Computed values

orthorhombic RhTaSi [#62] was studied in r2SCAN+SOC (remark: The undoped crystal's own electrons and holes change the coefficient by 10 μV/K or more up to 10²¹ per cm³ at 300 K, up to 10²¹ at 600 K and up to 10²¹ at 900 K, and the second set's often at heavier doping and lower temperature too. Those values hang on the overlap, and on giving electrons and holes the same relaxation time. HSE06 gives these bands no gap), where its undoped Seebeck coefficient (c, 300 K) equals 10 μV/K, its undoped Seebeck coefficient (c, 600 K) equals 4 μV/K and its undoped Seebeck coefficient (c, 900 K) equals -5 μV/K. Within r2SCAN+SOC, monoclinic Bi₂Te₂Se [#11] (remark: The undoped crystal's own electrons and holes change the coefficient by 10 μV/K or more up to 10¹⁹ per cm³ at 300 K, up to 10²⁰ at 600 K and up to 10²¹ at 900 K, and the second set's often at heavier doping and lower temperature too. Those values, of which some even have their sign reversed, hang on the gap, and on giving electrons and holes the same relaxation time. r2SCAN usually makes a gap too narrow. HSE06 gives these bands a gap of 0.17 eV) is found to have a undoped Seebeck coefficient (third, 300 K) of 37 μV/K, a undoped Seebeck coefficient (third, 600 K) of 23 μV/K and a undoped Seebeck coefficient (third, 900 K) of 47 μV/K.